Formula; Symmetry; Case; Theory; Remark; Result
AlZnTi4C2; Amm2, #38; -; r2SCAN; -; atomic volume 13.8 Å³ per atom
Ta2CoSi2; C2/m; (100) surface, 12.6 Å film; r2SCAN; -; surface energy per unit area 2.66 J/m²
Tl4ZrTe4; C2/m; (110) surface, 4.0 Å film; r2SCAN; -; VBM depth below vacuum 4.47 eV
Al6VTa; P4/mmm, #123; substitutional Ge on the Al site (next to 8 Al and 4 V), 4.17% Ge doping; HSE06; -; DOS within ~0.4 eV of EF 0.134 states/eV per atom
PtCo2W; I-4m2, #119; -; r2SCAN; -; formation energy from the elements -0.07 eV atom⁻¹
Mn3Cr2V; P4/mmm, #123; -; LDA; -; DOS within ~0.4 eV of EF 1.405 states/eV per atom
Al4In2N5As; P1; -; r2SCAN+rVV10; doubtful: it includes the strain energy of another functional's geometry; ΔE_mix vs. P31m In6N5As and P31m Al6N5As 19.77 meV per atom
InNaFr2F6; Fm-3m, #225; (110) facet, d_slab = 12.7 Å; HSE06; -; VBM depth below vacuum 8.84 eV